Hf3Be4C5 (space group R-3m) was studied in r²SCAN, where its logarithmic average phonon frequency ω_log equals 44.6 meV and its r2SCAN product λ⟨ω²⟩ of EPC constant and mean square phonon frequency equals 675 meV². Within r²SCAN+rVV10, MgGa2SiAs4 (space group I212121) is found to have a volume of 23 Å3/atom.